First-principles data

bare amorphous InGaZnO4, O atom (bonded to N) of intact adsorbed N2O, coverage 0.86 per nm² by r2SCAN on r2SCAN+rVV10 geometries (remark: one small patch, and a learned potential made the glass; less sure, as electrons probably drifted into a level that the hole pulls down) => final-state partial charge on O from Bader analysis, including the charge of the core hole -0.21 e, increase in the adsorbate's Bader electron population with the core hole (an overestimate of the charge transfer) 0.34
dried amorphous SiO$_2$ with 1.4 × 10¹⁴ free OH/cm² and strained, exposed surface Si, reaction [C6H6N]* + Ru(tmm)(CO)3 → [C6H6N]Ru(tmm)(CO)2* + CO (Ru(tmm)(CO)3 = tricarbonyl(trimethylenemethane)ruthenium) at a full inhibitor layer of aniline (bound by aniline → C6H6N* + H*; 1.4 per nm²), less one molecule per cell,, 1.45 nm² cell, gas at 10 Pa by transition-state theory on ωB97M-V//r2SCAN+rVV10 (remark: not checked against measurements; an unconfirmed saddle; one patch of a glass that a learned potential made; the slab has a lower form; with estimated vibrations) => common logarithm of the forward reaction rate coefficient (per second, from the adsorbed state) at 250 °C -5.5
formation of Al(N(CH$_3$)$_2$)F* and N(CH$_3$)$_2$* from Al(N(CH$_3$)$_2$)2F* on the Al$_3$Ti(110) slab terminated by Al atoms by optB88-vdW//rev-vdW-DF2 (remark: the same calculation in rev-vdW-DF2 missed its lab check) => energy barrier for the surface reaction from the adsorbed initial state 0.91 eV, E$_a$,app (from the gas-phase reactant) -1.94 eV
the gas-phase reaction GaBr3 + H2O → GaBr2(OH) + HBr by transition-state theory on CCSD(T)//ωB97M-V (remark: not checked against measurements; the saddle lies below the separated products; the barrier from the reactants' complex may be much higher) => log10 of the pseudo-first-order rate constant in s⁻¹ at 100 Pa of co-reactant and 200 °C -1.6, log10 of the pseudo-first-order rate constant in s⁻¹ at 100 Pa of co-reactant and 300 °C -0.7, log10 of the pseudo-first-order rate constant in s⁻¹ at 100 Pa of co-reactant and 400 °C -0.1
polar orthorhombic (Pca21) Hf$_{0.5}$Zr$_{0.5}$O$_2$ with Ca on 6.25% of the cation sites and compensating vacancies on 3.12% of the O sites, (001) film at -2% biaxial strain, one quasi-random Hf15Zr15Ca2O62 cell, single domain, axis 1 the long one and 3 along the polarization as counted from fluorite by PBEsol (remark: not checked against measurements) => effective d$_{33}$ of a film clamped by its substrate, along the film normal -1.46 pm/V
acetic acid adsorbed on bare monoclinic HfO2(-111), coverage 0.76 per nm², intact by rev-vdW-DF2//r2SCAN+rVV10 (remark: at best metastable, as a reacted form is lower in r2SCAN+rVV10) => E$_{slab}$+ads − E$_{slab}$ − E$_{ads}$,free -1.38 eV
cubic O$_3$Y$_2$, diffusion of interstitial C, path: the lowest for long-range travel, charge +4 by HSE06 (remark: a rival form or path lies close; not checked against measurements) => lowest principal value of the elastic dipole difference, saddle point minus orientation-averaged ground state (positive = expansive) -10.2 eV, middle eigenvalue of ΔP = P$_{saddle}$ − ⟨P$_{ground}$ state⟩, with ⟨ ⟩ the average over orientations (positive for lattice expansion) 1.0 eV, highest principal value of the activation elastic dipole tensor (saddle point minus orientation-averaged ground state, positive for expansion) 2.1 eV
B$_2$GaIr$_5$Mg$_2$ [P4/mbm, no. 127] by r2SCAN => lattice constant a 9.402 Å, lattice parameter c 2.923 Å
amorphous In-Ga-Zn oxide (In:Ga:Zn = 2:1:1), In atom (bonded to 5 O at 2.11 to 2.24 Å) (the higher in coupling of 2 such), defect-free, quenched sample 2 by LAK on r2SCAN geometries (remark: such values missed their lab check, which had only other elements; a learned potential made the glass) => QCC C_Q for In-115 228 MHz
oxygen vacancy near the a-HfO$_2$/a-SiO$_2$ interface, 2.0 Å into the amorphous HfO2 from interface 1, total charge 0, reaction: among the atoms of the O vacancy + H2, a step that breaks Hf-H, Hf-O, Hf-H, Hf-O, Hf-O and Hf-H and forms Hf-O, Hf-H, Hf-O, Hf-O, Hf-O, Hf-O, Hf-H, Hf-H and O-Si by HSE06 (remark: one path at one site in one model; may include a change elsewhere in the stack; not checked against measurements) => energy change from the isolated neutral site and gaseous H$_2$ to the final state -0.87 eV
tetragonal (P42/nmc) ZrO2 with Ga on 6.25% of the cation sites and Ta on 6.25% of the cation sites, stress-free, one quasi-random Zr28Ga2Ta2O64 cell by r2SCAN (remark: the same calculation in r2SCAN+rVV10 missed its lab check) => energy difference from the polar Pca2_1 phase, E − E(Pca2_1) 1.2 meV per formula unit
WZ AlN(0001) between N-terminated WN(0001) plates with no voltage across them, 8 cation planes thick, NiAs-type WN strained to fit the film, abrupt single-domain model, planes counted from the interface that the polarization points away from by r2SCAN+rVV10 (remark: not checked against measurements; an electrode reconstructed) => mean Bader charge per cation in cation plane 1 2.40 e, mean Bader charge per cation in cation plane 2 2.40 e, mean Bader charge per cation in cation plane 3 2.40 e, mean Bader charge per cation in cation plane 4 2.40 e, mean Bader charge per cation in cation plane 5 2.40 e, mean Bader charge per cation in cation plane 6 2.40 e
thermal Mo ALD on Mo(110) using MoH2(EtCp)2 followed by O$_3$, doses: 10 Pa for 2 s then 100 Pa for 10 s, with 5 s purges by a mean-field microkinetic model on optB88-vdW//rev-vdW-DF2 (worse than guessing on published processes) (remark: this model missed its lab check; the precursor already loosens a ligand as it lands; the model has no sink for the precursor's carbon, so any that stays limits growth; saturation is unsure, as dense layers rebuild the surface; no growth of Mo, with solid MoO2 favoured; that may be false, as this functional puts deposition too far uphill) => net number of Mo atoms deposited per unit area per cycle at 100 °C 0.00 atoms/nm², net number of Mo atoms deposited per unit area per cycle at 200 °C 0.00 atoms/nm², net number of Mo atoms deposited per unit area per cycle at 300 °C 0.00 atoms/nm²
O interstitial in amorphous In-Zn-O (In:Zn = 1:5), at a site where it rests at charge 0 as a peroxide ion, with O bonded to In at 2.19 Å, Zn at 2.32 Å, and O bonded to Zn at 1.99 Å, Zn at 2.02 Å, In at 2.34 Å, Fermi level at the conduction band minimum, against ½O2 by HSE06 (remark: a learned potential made the glass; not checked against measurements, and a related check on crystals missed; one site in one model; includes a lasting rearrangement of the glass) => defect formation energy E^f[X^q] for q = 0 0.82 eV
H loss from adsorbed Mo(NH$_2$)F$_2$ to give Mo(NH)F$_2$* and H* on β-Mo$_2$N(001) with Mo/N termination by r2SCAN+rVV10//rev-vdW-DF2 (remark: this method puts whole depositions too far uphill) => reaction energy with each species adsorbed separately -0.03 eV
metal-insulator-metal stack of monoclinic (010) HfO$_2$ with (001) TiN electrodes and an additional oxygen dose of 3.7 × 10¹⁴ atoms/cm², Ti atom (bonded to 2 O at 1.88 to 2.03 Å and 5 N at 2.11 to 2.56 Å; bonded to the added O; 0.4 Å outside the electrode's outer plane) at interstitial O (1.7 Å into the monoclinic HfO2(010) from the electrode's outer plane) in a stack by r2SCAN ΔSCF (remark: atoms' shifts narrowly missed their lab check; one small model of the interface; includes a wider rearrangement of the stack) => Ti 2p3/2 core-electron binding energy (CEBE) from the Fermi level, with one-line calibration to experiment 456.31 eV, Ti 2p BE shift vs. the mean BE inside the defect-free electrode 1.34 eV
gas-phase reaction InMe2(vinyl) → InHMe2 + C2H2 by PBE0-D3(BJ) (remark: not checked against measurements) => Δ‡H at 298 K (one step) 215.6 kJ/mol, one-step entropy change on activation at 298 K and 1 bar -12 J/(mol K)
3C-CSi [F$\bar{4}$3m, no. 216], P interstitial ($\mathrm{P_{i}}$), charge +5 by PBEsol (partly with r2SCAN force constants) + T-matrix (remark: not checked against measurements; the defect's scattering is probably a little low; a weak resonance can come from the cell's size) => ν$_{res}$ for phonon scattering 4.4 THz
single Au atom on free-standing ML 1H-WS$_2$ with one empty S column, where it lands by r2SCAN+rVV10 (remark: this method missed its lab check) => distance from the sheet's mid-plane 2.13 Å
ferroelectric LiNbO$_3$ [R3c, no. 161], Mo dopant on a Nb site ($\mathrm{Mo_{Nb}}$) by r2SCAN => net atomic charge of Mo from Bader analysis, defect charge state +1 2.89 e, net atomic charge of Mo from Bader analysis, defect charge state 0 2.66 e, net atomic charge of Mo from Bader analysis, defect charge state -1 2.42 e, net atomic charge of Mo from Bader analysis, defect charge state -2 2.16 e
gas-phase electron-impact dissociative ionization e + AlFI$_2$ → AlI$_2$⁺ + F + 2e by B2GP-PLYP-D3(BJ)//ωB97X-D3(BJ) (remark: not checked against measurements) => thermodynamic energy threshold E$_{thr}$ at 0 K 13.50 eV
reaction Al(CH3)(Cp)* → Al(Cp)* + CH3* on Al-terminated RuAl(100) by rev-vdW-DF2 (remark: the saddle has no imaginary mode on a rigid slab) => length of the breaking Al-C bond in the transition state 2.87 Å, Q$_{ads}$^TS (Bader, net) 0.06 e, ZPE difference between transition state and initial state 0.06 eV
an extra O atom in amorphous W2C, in one cell, at the highest saddle of the easiest endless path, with nearby atoms W 1.97, W 2.02, C 2.15, W 2.19, W 2.37 Å away by r2SCAN (remark: a learned potential made the glass) => imaginary vibrational frequency of O in the fixed host (lowest of three modes) 95 cm⁻¹, middle of the three O normal-mode frequencies in a rigid host 533 cm-1, frequency of the highest of three localized O vibrations with the host held fixed 552 cm-1
Ta(NH)I$_2$(ads) → Ta(NH)I(ads) + I(ads) on ε-TaN(10$\bar{1}$1) (N termination) by rev-vdW-DF2 => length of the breaking Ta-I bond in the transition state 3.33 Å, imaginary frequency of the transition state (magnitude, rigid slab) 42 cm-1, Q$_{ads}$^TS (Bader, net) -0.46 e, ZPE difference between transition state and initial state -0.01 eV
N_O in amorphous In-Ga-Zn-O (In:Ga:Zn = 1:2:1), at an O site originally bonded to Ga at 1.95 Å, Ga at 1.98 Å, Zn at 2.03 Å, In at 2.16 Å, Fermi level at the conduction band minimum, against ½N2 and ½O2 by DD-PBE0 (remark: a learned potential made the glass; not checked against measurements, and a related check on crystals missed; a single hole may be bound too weakly; one site in one model) => defect formation energy E^f[X^q] for q = 0 4.88 eV
the gas-phase ion-pair formation e⁻ + Co(O)H → CoO⁺ + H⁻ + e⁻ by ωB97M-V//ωB97X-D3(BJ) (remark: not checked against measurements) => thermodynamic energy threshold E$_{thr}$ at 0 K 10.35 eV
bare Al(111) surface, surface Al atom (bonded to 7 Al, and to Cl of the adsorbate; 0.3 Å above the adsorbate-free surface's top heavy atom) beside the adsorbed product of the step MoO2Cl2 → MoOCl2* + O*, coverage 0.91 per nm² by RPBE ΔSCF on r2SCAN+rVV10 geometries (remark: its lab check passed, but had no case like this; the product may have lower forms) => Al 2p3/2 core-level binding energy (CLBE, Fermi-level reference, aligned to one measured peak) 73.11 eV, ΔE$_B$(Al 2p3/2) relative to the substrate line 0.46 eV
cubic zinc-blende AlN with 12.5% of the cations substituted by Ca and 12.5% by Ge, stress-free, one quasi-random Al36Ca6Ge6N48 cell by r2SCAN+rVV10 => mean Bader charge on Al atoms 2.49 e, mean Bader charge on Ge atoms 2.01 e, mean Bader charge on Ca atoms 1.42 e, mean Bader charge on N atoms -2.29 e
Gd dopant on the Zr site at the 180° (010) domain wall in orthorhombic Pca2_1 ZrO$_2$, with the tetragonal pattern reversed and the polar layers in register, which is locally Pbca, charge -1, defect at (0, 0, 0) of the non-polar parent's cell, one defect per 54 Å² of wall, wall moving with oxygen crossing the cation plane by LDA on r2SCAN+rVV10 geometries (remark: not checked against measurements) => intrinsic domain-wall motion barrier (no defect) for the same wall area 0.690 eV
the gas-phase reaction AsMe2(SiMe3) → AsMe2 + SiMe3 by a collision-limit estimate on ωB97M(2)//PBE0-D3(BJ) (remark: not checked against measurements) => upper-limit estimate of log10(k$_∞$ / s⁻¹) at T = 200 °C -12.2, upper-limit estimate of log10(k$_∞$ / s⁻¹) at T = 300 °C -6.7, upper-limit estimate of log10(k$_∞$ / s⁻¹) at T = 400 °C -3.0
fcc Rh Σ29(730)/[001] symmetric tilt boundary by r2SCAN => r$_{void}$,max (void center to nearest nucleus) 2.14 Å
the reaction AlHBr* → AlH* + Br* on W(110) by r2SCAN+rVV10//rev-vdW-DF2 (remark: this method puts whole depositions too far uphill) => reaction energy with each species adsorbed separately -0.18 eV